DFT results

transition-state theory on ωB97M-V//r2SCAN+rVV10 gives the reaction HCOOH → O2CH* + H* (by O-H scission, opening one of the surface's Si-O bonds) on methylated amorphous SiO2 (a model of SiOCH), with 2.8 Si-CH3 and 1.4 OH per nm² (1.45 nm² cell, gas at 10 Pa) (remark: r2SCAN+rVV10 missed its lab check on sticking probabilities; one patch of a glass that a learned potential made; the slab may have a lower form; with estimated vibrations) a log10 of the first-order rate constant for reaction of the adsorbed species, in s⁻¹, at 250 °C of -4.6.